Calculated properties

Q: What does LAK on r²SCAN geometries give for an In atom (bonded to 5 O; 3.90 Å from the defect) at an O vacancy holding two H (charge 0; as one H on metal and a hydroxyl; the missing O was bonded to 3 In; nearest metals In at 2.0 Å, In at 2.2 Å, In at 2.3 Å, Zn at 3.0 Å and In at 3.2 Å) in amorphous InGaZnO4 (a-InGaZnO4) (remark: such values missed their lab check, which had only other elements; a learned potential made the glass; includes a lasting rearrangement of the glass; the sign means little, as η is near 1)?
A: The indium-115 quadrupolar coupling C_Q is 267 MHz.

Task: estimate the HSE06//r²SCAN+rVV10 result for a single Ta adatom on bare β-Si3N4(0001) (remark: the same calculation in r2SCAN+rVV10 missed its lab check on barriers; the surface is metastable, as it has a lower form).
Answer: adatom migration barrier for hopping in the most favorable direction 3.305 eV

Task: estimate the HSE06 result for V_Si near the interface of ZrO2/SiO2 on Si(001) (site coordinated to 4 Si in the Si layer, 7.2 Å below its upper (001) interface with SiO2 (interface 1)) (remark: one site in one model; a nearby site is lower; a lower state of another sort isn't counted; the defect moves or rebonds away from this site; this method missed its lab check; includes rebonding).
Answer: vertical (Franck–Condon) transition level from charge state 0 to -1, above EV of Si 0.98 eV, lattice relaxation energy following the vertical 0 → -1 transition 0.46 eV, vertical (Franck–Condon) transition level from charge state -1 to 0, above EV of Si 0.34 eV, lattice relaxation energy following the vertical -1 → 0 transition 0.18 eV and mass-weighted distortion ΔQ (0/-1) 9.9 amu^½ Å

Q: What does PBEsol (partly with r²SCAN force constants) + T-matrix and Boltzmann transport give for a substitutional In impurity at the C site in 3C-silicon carbide (+1 charge state with 2 unpaired e⁻, excluding scattering by free carriers) (remark: the same calculation in r2SCAN missed its lab check on dopants that give free carriers; the defect's scattering is probably a little low; leaves out scattering by the defect's spin or reorientation; may not be converged in the phonon mesh; rough, as its electronic state depends on the k-points)?
A: The defect density required to reduce the lattice thermal conductivity by 10% at 300 K is 1.5e+18 cm^-3 and the defect density required to reduce the lattice thermal conductivity by 50% at 300 K is 2.5e+19 cm^-3.